zirconium platinum germanide ZrPtGe in Pnma, dilute B-on-Ge substitution; DFT-r2SCAN; E<sub>sol</sub> at the solubility limit: 1.12 eV; misfit volume ΔV: -8.3 Å³ per solute atom
strontium magnesium tantalum oxide Sr<sub>3</sub>MgTa<sub>2</sub>O<sub>9</sub> in P-3m1, (01-12) facet, terminated by half a plane of O, with SrTaO beneath, from the bulk band edges; DFT-r2SCAN; valence band maximum below the vacuum level: 5.92 eV